DFT results

r2SCANh gives rhombohedral TaLu2LiO6 in R3 an E_form of -3.36 eV/atom.
r2SCAN meta-GGA gives rhombohedral Ti2LuLiO6 in R3 an E_form of -3.34 eV/atom.
DFT (PBE) predicts that MoReB in P4/mbm has an E_form of -0.29 eV/atom.
r2SCAN+rVV10 predicts that tetragonal Pd2LuNaF8 in I422 has an E_form of -2.68 eV/atom.
r2SCAN meta-GGA gives cubic LiCsS in P2_13 an E_form of -1.35 eV/atom.
r2SCAN meta-GGA gives LuCmO3 in Cm an E_form of -3.65 eV/atom.
r2SCAN meta-GGA gives tetragonal Zn2AuCuPd in P4/nmm (NM calculation) an E_form of -0.30 eV/atom.
r2SCAN+rVV10 predicts that CsPbScO4 in P21/m has an E_form of -2.20 eV/atom.
r2SCAN meta-GGA predicts that trigonal Lu2O2CN2 in P-3m1 has an E_form of -2.36 eV/atom.
r2SCAN+rVV10 predicts that rhombohedral PdNa2Cl6 in R-3 has an E_form of -1.31 eV/atom.
r2SCAN meta-GGA gives orthorhombic RuZrSi in Pnma an E_form of -0.98 eV/atom.
r2SCAN meta-GGA gives Ge in Ia-3 an E_form of 0.17 eV/atom.